Computed values

HSE06 on r2SCAN geometries gives an O atom (bonded to 3 Ga; 2.88 Å from the defect) (the lower in coupling of 2 such) at an O vacancy holding one H (charge -1; as H on metal; the missing O was bonded to 3 Ga; nearest metals Ga at 1.6 Å, Ga at 1.9 Å, Ga at 2.1 Å, Ga at 3.2 Å and Ga at 3.4 Å) in a-Ga<sub>2</sub>O<sub>3</sub> (remark: such values missed their lab check; a learned potential made the glass; metals trap two of the electrons) a nuclear quadrupole coupling constant C_Q of ¹⁷O of 5.70 MHz.